Relaxed structures from a DFT study of B on Al's site at the As core of the 90° Shockley partial in AlAs (F-43m)

They can include metastable forms and reference structures, such as a clean host or a free molecule. Learned potentials proposed many of the starting structures, and made any amorphous part.

The defect in the dipole's cell (Al287As288B), relaxed in r2SCAN:
576
Lattice="19.6482 -19.728 0.0167 22.0094 19.728 -0.0284 0 0 16.0645" pbc="T T T"
Al 22.734 -16.023 0.013
As 15.672 -13.578 0.015
As 22.634 -13.561 0.008
Al 18.001 -12.743 0.013
As 10.99 -10.27 0.025
As 17.977 -10.277 0.009
Al 20.302 -9.452 0.006
As 20.345 -6.988 0.005
As 27.24 -7 0.001
Al 22.666 -6.159 0.001
Al 29.55 -6.218 0.021
Al 8.609 -6.125 0.018
As 29.642 -3.752 0.029
As 8.514 -3.669 0.018
As 22.806 -3.694 -0.002
Al 3.805 -2.862 0.01
Al 18.218 -2.869 -0.001
Al 1.097 0.417 0.015
Al 7.929 0.401 0.039
As 35.463 2.764 0.045
As 21.198 2.881 -0.007
Al 23.526 3.718 -0.008
Al 37.784 3.682 -0.002
Al 16.689 3.755 -0.003
As 30.652 6.116 0.042
As 16.754 6.198 0.004
As 23.635 6.177 -0.002
Al 19.047 7.008 -0.002
Al 25.964 6.992 0.005
Al 32.99 6.968 0.009
As 12.154 9.42 -0.013
As 19.062 9.462 0.004
As 25.997 9.456 0.001
Al 14.456 10.205 0.024
Al 21.363 10.286 -0.004
Al 28.325 10.282 0.013
As 21.317 12.745 -0.008
As 28.296 12.747 -0.005
Al 16.685 13.54 0.045
Al 23.624 13.569 -0.01
As 23.501 16.028 -0.023
Al 18.798 16.826 0.038
As 3.432 -0.415 0.073
Al 30.633 3.634 0.103
As 14.428 12.649 0.063
As 36.126 -3.719 0.236
Al 31.967 -3.037 0.233
Al 13.98 0.612 0.25
As 32.536 -0.654 0.775
Al 11.653 0.602 1.359
As 34.839 -0.892 1.792
As 12.26 -3.577 1.859
As 28.875 -0.47 1.936
Al 24.382 0.431 1.934
As 10.97 2.929 1.92
As 16.981 -16.846 2.019
Al 19.294 -16.014 2.021
As 19.174 -13.558 2.018
As 26.072 -13.519 1.99
Al 14.477 -12.767 2.023
Al 21.487 -12.735 2.015
As 14.477 -10.284 2.016
As 21.455 -10.276 2.011
As 28.355 -10.261 1.995
Al 16.814 -9.45 2.018
Al 30.672 -9.5 2.006
Al 9.829 -9.4 2.037
Al 23.763 -9.447 2.01
As 30.685 -7.053 2.011
As 16.86 -6.98 2.021
As 23.798 -6.988 2.007
As 9.841 -6.907 2.025
Al 19.199 -6.16 2.014
Al 26.108 -6.182 2.003
Al 12.194 -6.061 1.954
As 5.022 -3.669 2.028
As 19.341 -3.696 2.018
As 26.218 -3.719 1.998
B 35.096 -3.043 2.007
Al 21.681 -2.857 2.003
Al 28.524 -2.929 2.011
Al 14.706 -2.817 1.986
As 22.032 -0.406 1.985
Al 17.551 0.408 2.031
Al 39.322 0.432 1.975
As 4.229 2.873 2.001
As 17.771 2.87 2.006
As 24.697 2.882 1.991
Al 34.189 3.578 2.029
Al 20.071 3.71 2.007
Al 27.061 3.686 2.003
Al 6.493 3.759 1.963
Al 13.235 3.791 1.969
As 34.148 6.075 2.008
As 13.295 6.228 2.003
As 20.176 6.171 2.008
As 27.141 6.154 2.01
Al 8.722 7.02 1.956
Al 15.603 6.982 2.013
Al 22.485 7.003 2.008
As 15.611 9.426 2.029
As 22.519 9.465 2.007
As 29.514 9.45 2.023
Al 17.902 10.253 2.014
Al 24.836 10.293 2.009
As 17.862 12.706 2.015
As 24.805 12.757 2.002
Al 20.151 13.546 2.002
Al 27.128 13.596 2.006
As 20.034 16.002 1.988
Al 22.318 16.851 1.984
As 21.987 19.305 1.988
Al 32.987 -6.272 2.113
Al 7.352 -2.792 2.061
As 15.276 -0.422 2.063
Al 4.642 0.425 2.056
Al 29.486 6.965 2.053
As 33.139 -3.809 2.221
As 7.021 -0.343 2.179
As 31.761 2.777 2.156
Al 31.112 0.399 2.477
As 11.797 -0.39 3.676
As 36.14 -3.669 3.795
Al 11.203 -2.761 3.929
As 38.124 -0.419 3.927
Al 35.741 0.349 3.876
Al 27.723 0.416 3.893
Al 9.867 3.782 3.948
Al 18.804 16.853 3.93
As 20.443 -16.85 4.027
Al 22.746 -16.022 4.029
As 15.672 -13.58 4.025
As 22.633 -13.565 4.022
Al 18.002 -12.746 4.024
Al 24.932 -12.739 4.014
As 10.992 -10.278 4.038
As 17.98 -10.282 4.021
As 24.893 -10.286 4.013
Al 20.304 -9.456 4.019
Al 27.198 -9.489 4.005
Al 13.318 -9.402 4.016
As 20.35 -6.994 4.016
As 27.205 -7.046 4.009
As 13.34 -6.912 3.995
Al 29.521 -6.33 4.014
Al 22.667 -6.16 4.013
Al 15.701 -6.123 4.027
Al 8.683 -6.007 4.037
As 29.577 -3.909 3.971
As 15.808 -3.656 4.036
As 22.802 -3.699 4.008
As 8.711 -3.491 4.04
Al 3.784 -2.872 4.027
Al 18.193 -2.851 4.022
Al 25.122 -2.876 4.001
As 3.44 -0.419 4.018
As 25.419 -0.419 3.973
Al 1.122 0.424 4.001
Al 14.094 0.389 4.037
Al 20.927 0.426 4.026
As 28.214 2.842 4.033
As 35.443 2.808 3.996
As 14.326 2.862 3.963
As 21.212 2.881 4.011
As 7.565 3.013 3.997
Al 16.623 3.685 4.005
Al 23.539 3.715 4.004
Al 37.783 3.683 3.986
As 16.722 6.146 4.019
As 9.858 6.23 3.958
As 23.649 6.179 4.011
Al 12.155 7.015 4.005
Al 19.022 6.978 4.016
Al 25.977 7.005 4.016
Al 32.992 6.958 4.022
As 19.049 9.437 4.018
As 12.151 9.454 4.014
As 26.021 9.478 4.014
Al 14.465 10.203 4.043
Al 21.351 10.272 4.015
Al 28.353 10.323 4.024
As 21.308 12.731 4.01
As 28.357 12.81 4.01
Al 16.683 13.572 3.974
Al 23.614 13.56 4.006
As 23.485 16.017 3.995
As 18.587 -0.409 4.079
As 30.648 6.109 4.084
As 14.447 12.639 4.088
Al 31.804 -3.032 4.211
Al 30.62 3.626 4.152
Al 8.044 0.612 4.272
As 31.219 -0.629 4.795
Al 10.367 0.6 5.382
As 28.904 -0.622 5.77
As 34.81 -0.479 5.94
Al 39.302 0.424 5.945
As 10.98 2.935 5.935
As 16.953 -16.851 6.028
Al 19.277 -16.024 6.032
As 19.166 -13.564 6.034
As 26.063 -13.525 6.037
Al 14.514 -12.726 6.032
Al 21.481 -12.744 6.031
As 14.493 -10.255 6.02
As 21.448 -10.283 6.028
As 28.339 -10.278 6.015
Al 23.756 -9.457 6.019
Al 30.648 -9.506 6.041
Al 9.83 -9.403 6.045
Al 16.829 -9.44 6.027
As 30.642 -7.067 6.049
As 16.874 -6.978 6.021
As 23.786 -7.001 6.021
As 9.841 -6.911 6.041
Al 19.21 -6.159 6.024
Al 26.098 -6.213 6.018
Al 12.191 -6.061 6.024
As 26.2 -3.76 6.006
As 4.998 -3.7 6.027
As 19.351 -3.7 6.019
As 12.25 -3.574 6.024
Al 28.519 -3.045 5.975
Al 21.689 -2.862 6.018
Al 35.117 -2.942 5.951
Al 7.315 -2.81 6.032
As 22.05 -0.413 6.026
Al 24.368 0.443 6.001
As 4.216 2.875 6.027
As 17.747 2.866 6.019
As 24.683 2.892 6.02
Al 13.267 3.725 5.979
Al 20.06 3.7 6.016
Al 27.034 3.707 6.02
Al 34.278 3.679 6.045
Al 6.49 3.753 6.031
As 34.2 6.148 6.025
As 13.291 6.179 5.999
As 20.17 6.164 6.023
As 27.133 6.171 6.031
Al 8.716 7.003 5.978
Al 15.593 6.972 6.027
Al 22.482 6.994 6.019
As 15.606 9.421 6.048
As 22.513 9.456 6.022
As 29.51 9.465 6.039
Al 17.891 10.275 6.008
Al 24.831 10.281 6.021
As 17.842 12.74 5.985
As 24.793 12.742 6.014
Al 20.137 13.564 6.005
Al 27.114 13.573 6.012
As 19.974 16.024 5.959
Al 22.282 16.856 5.982
As 21.998 19.318 5.976
Al 32.942 -6.303 6.104
Al 14.668 -2.795 6.063
As 6.746 -0.41 6.104
Al 4.473 0.413 6.065
Al 17.383 0.418 6.072
Al 29.476 6.987 6.068
As 32.914 -3.864 6.186
As 14.998 -0.349 6.185
As 31.941 2.835 6.177
Al 32.6 0.46 6.491
As 10.22 -0.407 7.682
Al 10.834 -2.787 7.938
As 25.576 -0.417 7.948
Al 27.959 0.417 7.91
Al 35.966 0.397 7.898
As 20.429 -16.854 8.043
Al 22.731 -16.024 8.046
As 15.68 -13.556 8.046
As 22.631 -13.562 8.04
Al 18.009 -12.732 8.044
Al 24.922 -12.702 8.031
As 17.981 -10.268 8.04
As 24.898 -10.251 8.031
Al 27.21 -9.459 8.023
Al 13.327 -9.428 8.034
Al 20.306 -9.448 8.037
As 13.37 -6.955 8.01
As 20.349 -6.985 8.036
As 27.234 -7.003 8.031
Al 22.67 -6.158 8.03
Al 15.722 -6.147 8.032
As 29.618 -3.751 8.042
As 36.259 -3.784 7.981
As 15.859 -3.691 8.027
As 22.815 -3.693 8.024
Al 3.79 -2.865 8.039
Al 18.221 -2.868 8.032
Al 25.143 -2.866 8.01
As 18.591 -0.425 8.025
As 38.265 -0.434 7.981
Al 1.096 0.417 8.048
Al 20.908 0.429 8.013
As 35.473 2.83 8.046
As 7.627 2.876 8.011
As 21.198 2.883 8.028
As 28.249 2.86 8.005
As 14.405 3.014 8.014
Al 23.527 3.719 8.026
Al 37.799 3.71 8.022
Al 9.883 3.762 7.951
Al 16.689 3.758 8.029
As 9.853 6.207 7.981
As 16.754 6.202 8.036
As 23.634 6.178 8.033
Al 12.159 6.978 8.008
Al 19.043 7.023 8.027
Al 25.964 6.993 8.04
Al 32.994 6.967 8.038
As 12.153 9.418 8.019
As 19.05 9.481 8.025
As 25.996 9.456 8.036
Al 21.356 10.294 8.025
Al 28.325 10.281 8.048
As 28.293 12.746 8.03
As 21.304 12.754 8.017
Al 16.711 13.497 8.017
Al 23.614 13.573 8.018
As 23.478 16.031 7.998
Al 18.867 16.829 8.002
As 10.992 -10.27 8.056
Al 29.542 -6.219 8.051
Al 8.608 -6.126 8.053
As 8.511 -3.67 8.053
As 3.43 -0.417 8.104
Al 7.928 0.4 8.072
Al 30.638 3.637 8.137
As 30.654 6.118 8.075
Al 14.453 10.215 8.057
As 14.427 12.662 8.101
Al 31.932 -3.018 8.252
Al 13.98 0.614 8.282
As 32.483 -0.611 8.777
Al 11.653 0.602 9.39
As 34.78 -0.617 9.791
As 12.26 -3.578 9.891
As 26.063 -13.528 10.022
Al 21.486 -12.736 10.047
As 14.478 -10.278 10.049
As 21.453 -10.276 10.043
As 28.335 -10.281 10.027
Al 30.65 -9.531 10.039
Al 23.76 -9.449 10.042
As 30.643 -7.095 10.044
As 23.794 -6.99 10.039
Al 19.202 -6.158 10.046
Al 26.103 -6.186 10.035
Al 12.194 -6.062 9.987
As 19.346 -3.695 10.049
As 26.208 -3.723 10.028
Al 35.151 -3.049 10.049
Al 21.689 -2.858 10.032
Al 28.513 -2.935 10.042
Al 14.707 -2.817 10.018
As 28.863 -0.475 9.975
As 22.035 -0.406 10.016
Al 24.385 0.428 9.963
Al 39.318 0.434 10.006
As 4.223 2.868 10.033
As 10.97 2.928 9.951
As 17.77 2.873 10.037
As 24.7 2.88 10.023
Al 20.068 3.719 10.039
Al 27.065 3.682 10.035
Al 6.488 3.751 9.995
Al 13.235 3.791 10.001
As 34.152 6.081 10.041
As 13.295 6.228 10.035
As 20.17 6.184 10.039
As 27.143 6.152 10.043
Al 8.713 7.005 9.988
Al 15.602 6.986 10.044
Al 22.482 7.01 10.04
As 22.51 9.473 10.039
Al 17.898 10.267 10.045
Al 24.83 10.297 10.041
As 17.851 12.722 10.045
As 24.794 12.762 10.033
Al 20.144 13.553 10.034
Al 27.119 13.596 10.038
As 20.015 16.01 10.021
Al 22.305 16.849 10.018
As 21.983 19.305 10.02
As 16.974 -16.842 10.051
Al 19.289 -16.014 10.053
As 19.173 -13.557 10.05
Al 14.481 -12.76 10.056
Al 9.831 -9.404 10.071
Al 16.817 -9.446 10.05
As 16.863 -6.977 10.053
As 9.842 -6.91 10.057
Al 32.932 -6.314 10.15
As 5.007 -3.669 10.06
Al 7.342 -2.795 10.093
As 15.276 -0.421 10.095
Al 4.638 0.421 10.088
Al 17.552 0.411 10.063
Al 34.2 3.585 10.061
Al 29.489 6.962 10.088
As 15.609 9.431 10.06
As 29.515 9.448 10.057
As 7.017 -0.345 10.212
As 31.769 2.782 10.192
As 32.895 -3.876 10.288
Al 31.092 0.41 10.516
As 11.797 -0.39 11.707
Al 27.713 0.414 11.931
Al 35.742 0.412 11.929
Al 24.928 -12.745 12.047
As 24.885 -10.292 12.047
Al 27.188 -9.498 12.039
As 27.188 -7.057 12.045
As 20.35 -6.993 12.049
As 13.34 -6.913 12.027
Al 22.667 -6.161 12.046
As 29.5 -3.922 12.035
As 22.803 -3.701 12.042
Al 25.122 -2.879 12.038
Al 11.201 -2.761 11.96
As 25.413 -0.422 12.007
As 38.113 -0.426 11.953
Al 1.117 0.421 12.034
As 14.326 2.863 11.995
As 21.211 2.883 12.04
As 7.563 3.01 12.029
Al 16.623 3.687 12.037
Al 23.539 3.715 12.033
Al 37.793 3.699 12.027
Al 9.865 3.779 11.981
As 16.721 6.148 12.05
As 9.856 6.225 11.99
As 23.647 6.18 12.04
Al 12.154 7.009 12.038
Al 25.977 7.006 12.045
As 12.147 9.447 12.046
As 26.019 9.478 12.043
Al 21.344 10.279 12.049
As 21.296 12.739 12.048
As 28.354 12.81 12.04
Al 23.605 13.564 12.042
As 23.463 16.02 12.04
Al 18.862 16.847 12.03
As 20.438 -16.853 12.06
Al 22.742 -16.026 12.061
As 15.677 -13.568 12.059
As 22.628 -13.569 12.055
Al 18.006 -12.74 12.057
As 10.994 -10.283 12.073
As 17.982 -10.278 12.054
Al 20.305 -9.455 12.052
Al 13.319 -9.403 12.05
Al 29.502 -6.344 12.051
Al 15.702 -6.123 12.059
Al 8.681 -6.008 12.067
As 36.263 -3.764 12.12
As 15.81 -3.656 12.067
As 8.708 -3.492 12.07
Al 3.769 -2.875 12.064
Al 18.196 -2.851 12.053
As 3.436 -0.421 12.052
As 18.587 -0.409 12.11
Al 14.095 0.39 12.069
Al 20.927 0.426 12.055
As 28.217 2.839 12.067
As 35.45 2.852 12.053
As 30.651 6.104 12.121
Al 19.017 6.991 12.05
Al 32.996 6.951 12.061
As 19.038 9.454 12.059
Al 14.46 10.202 12.075
Al 28.351 10.323 12.054
As 14.445 12.638 12.116
Al 16.712 13.509 12.071
Al 30.626 3.621 12.192
Al 31.709 -3.043 12.289
Al 8.043 0.61 12.304
As 31.205 -0.627 12.844
Al 10.366 0.6 13.413
As 28.891 -0.62 13.812
As 28.337 -10.281 14.048
Al 28.495 -3.041 14.043
As 34.816 -0.495 13.968
Al 24.364 0.442 14.035
Al 39.295 0.419 13.971
As 10.979 2.934 13.968
As 17.747 2.866 14.049
As 24.682 2.892 14.05
Al 13.267 3.723 14.012
Al 20.06 3.699 14.045
As 13.29 6.177 14.033
Al 8.715 7.001 14.011
Al 22.482 6.994 14.049
As 24.793 12.742 14.044
Al 27.114 13.573 14.043
As 21.995 19.316 14.01
As 16.952 -16.857 14.066
Al 19.275 -16.027 14.068
As 19.164 -13.567 14.067
As 26.062 -13.527 14.069
Al 14.512 -12.73 14.07
Al 21.48 -12.745 14.065
As 14.492 -10.259 14.055
As 21.446 -10.285 14.062
Al 23.753 -9.458 14.054
Al 30.646 -9.511 14.072
Al 9.83 -9.404 14.077
Al 16.828 -9.442 14.061
As 30.639 -7.072 14.081
As 16.873 -6.98 14.054
As 23.782 -7.003 14.057
As 9.841 -6.911 14.072
Al 32.94 -6.312 14.135
Al 19.208 -6.16 14.057
Al 26.093 -6.214 14.057
Al 12.191 -6.062 14.055
As 26.182 -3.761 14.057
As 4.998 -3.7 14.057
As 19.35 -3.702 14.051
As 12.25 -3.574 14.055
Al 21.688 -2.863 14.051
Al 7.315 -2.81 14.062
Al 14.668 -2.795 14.094
As 6.746 -0.411 14.137
As 22.047 -0.414 14.057
Al 4.472 0.412 14.096
Al 17.384 0.418 14.103
As 4.216 2.874 14.058
Al 27.033 3.708 14.05
Al 34.277 3.666 14.11
Al 6.489 3.752 14.063
As 34.2 6.138 14.07
As 20.17 6.164 14.051
As 27.132 6.172 14.06
Al 15.593 6.969 14.06
Al 29.475 6.986 14.1
As 15.607 9.417 14.08
As 22.513 9.456 14.051
As 29.509 9.465 14.069
Al 17.892 10.27 14.073
Al 24.831 10.28 14.052
As 17.845 12.735 14.093
Al 20.138 13.563 14.057
As 19.972 16.023 14.073
Al 22.281 16.855 14.052
As 32.902 -3.874 14.214
Al 35.114 -2.953 14.152
As 14.998 -0.349 14.217
As 31.943 2.812 14.221
Al 32.615 0.432 14.549
As 10.221 -0.407 15.714
Al 27.953 0.423 15.946
As 13.369 -6.956 16.042
Al 10.836 -2.787 15.969
As 25.571 -0.414 15.985
As 38.27 -0.439 16.014
Al 35.951 0.309 15.972
Al 20.907 0.427 16.045
As 7.628 2.877 16.044
As 28.243 2.864 16.038
As 14.405 3.012 16.047
Al 9.883 3.764 15.983
As 9.854 6.209 16.014
Al 12.159 6.978 16.042
As 20.433 -16.854 16.076
Al 24.924 -12.7 16.064
As 24.902 -10.249 16.064
Al 27.214 -9.456 16.057
Al 13.326 -9.429 16.067
Al 15.721 -6.148 16.065
As 15.857 -3.692 16.059
Al 25.13 -2.862 16.055
As 18.59 -0.426 16.057
